[HSE06 on r2SCAN geometries] low-density non-crystalline InGaZnO₄ (mass density 4.75 g/cm³), O atom (bonded to 2 In and 1 Zn; 3.74 Å from the defect) at interstitial H (charge +1; as a hydroxyl; nearest metals Ga at 2.4 Å, In at 2.7 Å, Zn at 2.9 Å, In at 2.9 Å and Zn at 3.2 Å) (remark: such values missed their lab check; a learned potential made the glass): quadrupole coupling C_Q of ¹⁷O = 5.52 MHz